DFT results

formula	space group	case	functional	result
BaH4O2Br2(001) surface	C2/c	thickness t = 7.6 Å	r²SCAN+D3(BJ)-ATM	EA 1.57 eV
Heusler ErAg2In(110) surface	-	thickness t = 9.7 Å	PBEsol	average DOS within approximately ±0.2 eV of the Fermi level 2.346 states/eV per atom; spin polarization P close to the Fermi level -77.29 %; largest local magnetic moment (spin contribution) 2.497 μ_B